Simulation summary

Compound, Symmetry, System, Functional, VBM depth below vacuum [eV], experiment
tetragonal SnO, -, "2D sheet, layer count 3", rev-vdW-DF2, 4.54, "SnO (P4/nmm): ionisation energy 4.65 eV (film, p-type, measured in air, photoelectron spectroscopy in air)"
ordered Mg0.2Hg0.4Zn0.4Te, "R3m, no. 160", "(11-20) surface plane, 8.9-Å-thick slab", HSE06, 5.69, -
Rb2PdH4, P42/mnm, "(100) surface, 8.7 Å film", HSE06, 5.16, -
ordered FrBr0.4I0.6, "C2/m, no. 12", "(110) surface plane, 15.2-Å-thick slab", HSE06, 5.79, -
Cu2CeLiP2, "P-3m1, no. 164", "(11-20) surface plane, 4.0-Å-thick slab", HSE06, 3.58, -
Bi2SSe2, "Pnma, no. 62", "(100) surface plane, 11.5-Å-thick slab", PBEsol, 5.34, -
Sn2Pb3Se2Te3, "C2/m, no. 12", "(100) surface plane, 19.1-Å-thick slab", r²SCAN, 4.33, -
PtSn2Hf2Se10, "Cm, no. 8", "2D sheet, layer count 2", r²SCAN, 5.99, -
Sn3S2Se4, -, 2D sheet, PBEsol, 6.06, -
HgZnSeTe, Pmn21, "(100) surface, 8.5 Å film", r2SCAN+SOC, 5.38, -
NbGaO4, "P2/c, no. 13", "(010) surface plane, 11.1-Å-thick slab", EV93, 6.74, -
Ag2GeSSe2, "Cmc2_1, no. 36", "(100) surface plane, 18.2-Å-thick slab", LDA, 5.59, -
PdZnF6, R-3, "(11-20) surface, 10.0 Å film", r²SCAN, 8.99, -
PtTeCl2, "P-1, no. 2", "2D sheet, layer count 2", TASK, 7.17, -
Zn2Ge3O8, "C2/m, no. 12", "(100) surface plane, 9.6-Å-thick slab", LDA, 6.73, -
HfSnO4, -, "(001) film, about 10 Å thick (on the ordered crystal's own axes)", rev-vdW-DF2, 6.93, -
ordered Cd0.75Zn0.25S0.75Te0.25, "P3m1, no. 156", "(11-20) surface plane, 6.2-Å-thick slab", PBEsol, 5.74, -
HgAsP, "P3m1, no. 156", "(11-20) surface plane, 7.0-Å-thick slab", mBEEF, 5.02, -
CuInTe2, Pmn21, "(100) surface, 8.8 Å film", HISS+SOC, 5.33, -
SrNi2ZnF8, Cmmm, "(010) surface, 10.5 Å film", r2SCAN+rVV10, 6.24, -
MnS2, "P-3m1, no. 164", "2D sheet, layer count 2", SCAN+rVV10, 6.02, -
InCaBr3, "Cmcm, no. 63", "(110) surface plane, 8.0-Å-thick slab", r²SCAN, 6.07, -
ordered HgS0.5Se0.5, "I-42d, no. 122", "(110) surface plane, 8.5-Å-thick slab", LDA, 5.54, -
Ta2Se3, "P2_1/m, no. 11", "(010) surface plane, 5.0-Å-thick slab", HSE06, 4.92, -
RbNa4I5, C2/m, "(010) surface, 6.9 Å film", LDA, 5.26, -
NiCs2Br5, "I4mm, no. 107", "(100) surface plane, 7.5-Å-thick slab", HISS, 7.23, -
KGeO6I, P312, "(11-20) surface, 10.1 Å film", TM, 6.56, -
TiBaO3, "C2/c, no. 15", "(001) surface plane, 11.9-Å-thick slab", r2SCAN+D3(BJ)-ATM, 5.77, -
TiCdTeO6, "P312, no. 149", "(11-20) surface plane, 7.7-Å-thick slab", HSE06, 8.43, -
CuLuSi, "P6_3/mmc, no. 194", "(11-20) surface plane, 4.1-Å-thick slab", r²SCAN, 4.13, -
ordered Mg0.5Zn0.5Te, "I-42d, no. 122", "(110) surface plane, 15.5-Å-thick slab", PBEsol, 5.49, -
ordered Sn0.5Si1.5GeC, "Fmm2, no. 42", "(110) surface plane, 12.3-Å-thick slab", r²SCAN, 4.86, -